First-principles data

formula	symmetry	method	formation energy [eV/atom]
Al2STeSe	Cc	r²SCAN	-0.91
Sc2YGaN4	C2/m	PET-OMat-S (machine-learned potential)	-1.35